Simulation summary

| formula | space group | system | functional | remark | result |
|---|---|---|---|---|---|
| Gd0.375Y0.625TaO4 | C2/c | substitutionally disordered alloy | HSE06 hybrid DFT | - | theoretical energy gap 5.73 eV |
| ZrS2 | P63mc | Nb on Zr's site | r2SCAN+rVV10 with HSE06 band edges | - | ZPL position for hole capture by a center of charge 0 1.00 eV; relaxation energy for hole capture in charge state 0 0.30 eV; mean phonon energy of the q → q + 1 hole-capture transition with q = 0 35 meV; lower bound to the Huang-Rhys S factor for hole capture at a centre in charge state 0 8.7; classical energy barrier for hole capture by multiphonon emission at charge 0 0.40 eV; Eem (radiative h⁺ capture, initial charge 0) 0.69 eV |
| skutterudite iridium triarsenide | - | vacancy on the arsenic sublattice (V_As) | r2SCAN with HSE06 band edges | further charges may be stable | no. of unpaired electrons for defect charge -1 2; no. of unpaired electrons for defect charge -2 1 |
| lithium metaborate | I-42d | lithium self-interstitial (Li_i), growth conditions most conducive to defect formation | r2SCAN with HSE06 band edges | - | E_f(q = +1, EF = E_VBM) -2.40 eV; E_f(q = 0, EF = E_VBM) 6.68 eV |
| HfO2 | Pca21 | vacancy of O next to interstitial H | r2SCAN meta-GGA | - | ε(−/3−) − Ev 4.68 eV |
| BeSiP2 | I-42d | Al on Be's site, in the growth that favours it most | r2SCAN with HSE06 band edges | - | E_f(q = +1, EF = E_VBM) -0.87 eV; E_f(q = 0, EF = E_VBM) 0.95 eV |
| Ni4LuAs2 | P4_2/mnm | diffusion of interstitial nickel, path: the easiest | r2SCAN on a learned potential's paths | - | activation energy for migration 0.98 eV |
| tetragonal zirconia | - | niobium-on-zirconium substitution (Nb_Zr) | HSE06 hybrid DFT | - | ε(+/0) − Ev 3.89 eV; Ec − ε(+/0) 1.83 eV; ε(0/−) − Ev 4.45 eV; Ec − ε(0/−) 1.27 eV |
| CdTeS (S content 62.9%) | F-43m | substitutionally disordered alloy | HSE06 hybrid DFT | - | theoretical Eg (with SOC) 1.48 eV; theoretical bowing constant of the band gap 1.28 eV; optical bowing coefficient including spin–orbit interaction 1.47 eV |
| Be3ZnTe4 | P-43m | - | r2SCAN meta-GGA | - | E_hull 17 meV/atom; cohesion energy 3.22 eV atom⁻¹; theoretical density 5.19 g cm⁻³; formation energy with SOC -0.463 eV atom⁻¹ |
| In6PtSr(100) surface | P4/mmm | outermost layer PtIn2 (out of SrPtIn2), subsurface 4 In | r2SCAN meta-GGA | - | workfunction 4.17 eV |
| Ba2Mg(BO3)2 | R-3m | Be on B's site | r2SCAN with HSE06 band edges | further charges may be stable | no. of unpaired electrons for defect charge 0 1; no. of unpaired electrons for defect charge -1 0.00 |
| orthorhombic Ca3AsN(001) surface | - | outermost layer 2 Ca, subsurface Ca, from the bulk band edges | HSE06 hybrid DFT | - | ionisation energy 2.13 eV |
| Cd2Au4Sr(110) surface | I4/mmm | outermost layer a half layer of Au, subsurface 2 Cd and, on the other side, outermost layer a half layer of Au, subsurface SrAu2 | r2SCAN meta-GGA | - | γ_avg 0.88 J m⁻²; isotropic part of the mean tensile surface stress 0.9 N/m |
| MgLi2Br4(010) surface | Cmmm | outermost layer Br, subsurface 2 Li, from the bulk band edges | HSE06 hybrid DFT | - | CBM depth below vacuum 1.91 eV |
| barium dititanate(001) surface | C2 | outermost layer a half layer of Ba, subsurface O, from the bulk band edges | r2SCAN meta-GGA | - | ionisation energy 4.63 eV |
| ZrGd2O5(110) surface | Cmcm | outermost layer 2 O, subsurface O | r2SCAN meta-GGA | - | outward displacement of the outermost O atoms relative to the slab centre -0.03 angstrom |
| Bi2SrO4 | C2/m | lead-on-bismuth substitution (Pb_Bi), Wyckoff position 4i (0.42, 0, 0.73), at the chemical potential limit that most favours the defect | r2SCAN+rVV10 with HSE06 band edges | - | E_f(q = +1, EF = E_VBM) -0.19 eV; E_f(q = 0, EF = E_VBM) 1.00 eV; E_f(q = -1, EF = E_VBM) 2.21 eV |
| Bi2Mg2Ba | P-3m1 | lanthanum-on-barium substitution (La_Ba) | r2SCAN+rVV10 with HSE06 band edges | - | ε(+/0) − Ev 1.12 eV; Ec − ε(+/0) 0.00 eV |
| rock-salt calcium selenide | Fm-3m | hydrogen in an interstitial position (H_i) | r2SCAN+rVV10 with HSE06 band edges | - | zero-phonon transition energy for electron capture by the q = 0 defect 1.56 eV; Franck-Condon shift dFC for capture of an electron by a center of charge 0 0.78 eV; mean phonon energy ħω for electron capture at q = 0 23 meV; lower bound on the Huang–Rhys factor S for electron capture in charge state 0 33.5; classical barrier for electron capture by multiphonon emission at a center of charge 0 0.20 eV; photoluminescence peak energy for radiative recombination of a conduction-band electron with the defect in charge state 0 0.78 eV |
| rock-salt YP | Fm-3m | (111) surface, ending in half a plane of P over Y | r2SCAN meta-GGA | - | surface formation energy 2.04 J m⁻² |
| sodium gallate | Pna2_1 | magnesium-on-sodium substitution (Mg_Na) | r2SCAN with HSE06 band edges | further charges may be stable | ε(+/0) − Ev 4.53 eV; Ec − ε(+/0) 0.13 eV |
| C15 Al2Eu(100) surface | - | outermost layer Eu, subsurface 2 Al | r2SCAN meta-GGA | - | workfunction 2.40 eV |
| Sr3Ga3SbSi2O14 | P321 | Sr vacancy | r2SCAN with HSE06 band edges | - | ε(−/2−) − Ev 2.00 eV; Ec − ε(−/2−) 3.51 eV |